DFT results

TiPt3Al5 (space group Imm2), +3% uniaxial strain along [100]; PET-OMAD-S (machine-learned potential); energy relative to the unstrained cell 5.497 meV/atom; uniaxial stress, positive in tension 3.661 GPa
BaAuSn3 (space group I4mm), -3% biaxial strain in the (001) plane; MACE-MPA-0 (machine-learned potential); energy relative to the unstrained cell 7.469 meV/atom; mean in-plane stress, positive in tension -1.376 GPa
Lu3CuO6 (space group P-1, #2), +3% strain along [010], no Poisson relaxation; MACE-MPA-0 (machine-learned potential); energy relative to the unstrained cell 10.85 meV/atom; uniaxial stress, positive in tension 9.171 GPa
RbZnAuTe2 (space group Cmme, #67), biaxially strained by +2.4% in the (010) plane, cell otherwise fixed; PBEsol; energy relative to the unstrained cell 4.598 meV/atom; mean in-plane stress, positive in tension 0.959 GPa
Cd5Zn2Se7 (space group R3m), +1% biaxial strain in the (0001) plane; SevenNet-0 (machine-learned potential); energy relative to the unstrained cell 1.329 meV/atom; mean in-plane stress, positive in tension 0.749 GPa
Ba2SrWO6 (space group C2/m, #12), biaxially strained by +2.25% in the (010) plane, cell otherwise fixed; PET-OMAD-S (machine-learned potential); energy relative to the unstrained cell 11.66 meV/atom; mean in-plane stress, positive in tension 4.966 GPa
inverse perovskite Ca3SnO, [111] axis strained uniaxially by +0.75%; PBEsol; energy relative to the unstrained cell 0.426 meV/atom; uniaxial stress, positive in tension 0.924 GPa
Ca3SiO (space group Pnma), -2.25% uniaxial strain along [100], other dimensions held; MACE-MPA-0 (machine-learned potential); energy relative to the unstrained cell 4.232 meV/atom; uniaxial stress, positive in tension -2.832 GPa
Ag2ZnSnSTe3 (space group Cm, #8), biaxially strained by +2% in the (001) plane, cell otherwise fixed; PBEsol; energy relative to the unstrained cell 6.945 meV/atom; mean in-plane stress, positive in tension 1.905 GPa
Mg2ZrPbO6 (space group R3), +2% biaxial strain in the (0001) plane; r2SCAN; energy relative to the unstrained cell 8.883 meV/atom; mean in-plane stress, positive in tension 6.188 GPa
PdSn4 (space group Ccce, #68), [100] axis strained uniaxially by +1%; PET-MAD-S 1.6 (machine-learned potential); energy relative to the unstrained cell 0.424 meV/atom; uniaxial stress, positive in tension 0.565 GPa
NaAuC2 (space group P4/mmm, #123), -1% (001) biaxial strain; PBEsol; energy relative to the unstrained cell 0.738 meV/atom; mean in-plane stress, positive in tension -0.575 GPa
In8As3Sb5 (space group C222), -0.8% uniaxial strain along [100]; PET-OMat-S (machine-learned potential); energy relative to the unstrained cell 0.735 meV/atom; uniaxial stress, positive in tension -1.169 GPa
CoNi3Se4 (space group P-43m), -1.5% biaxial strain in the (110) plane; LDA; energy relative to the unstrained cell 2.198 meV/atom; mean in-plane stress, positive in tension -1.384 GPa
Ca2Ir3As4 (space group P4mm, #99), [001] axis strained uniaxially by +1.5%; r2SCAN; energy relative to the unstrained cell 1.435 meV/atom; uniaxial stress, positive in tension 1.560 GPa
InGaPAs (space group Cm, #8), [001] axis strained uniaxially by +1%; MACE-MPA-0 (machine-learned potential); energy relative to the unstrained cell 0.611 meV/atom; uniaxial stress, positive in tension 0.775 GPa